## Ag2HgSiSe3S [Cm]
r²SCAN+rVV10 results
occupation n_4d per Ag atom: 9.8
barycentre of the filled part of the Ag 4d band referenced to the valence band edge Ev: -3.39 eV
occupation n_5d per Hg atom: 10
barycentre of the filled part of the Hg 5d band referenced to the valence band edge Ev: -6.93 eV
occupation n_3p per Si atom: 2.2
occupation n_4p per Se atom: 4.7

## ScVP [P4/nmm]
DFT (r2SCAN) results
unscreened free-electron (Drude) plasma energy: 3.66 eV
lowest bare plasma energy over all polarisations: 2.83 eV
energy of the lowest-lying plasmon: 19.02 eV
fraction of incident sunlight absorbed by an opaque specimen: 46 %
light transmittance τv of a 10 nm layer: 28 %
hyperbolic window width: 0.00 eV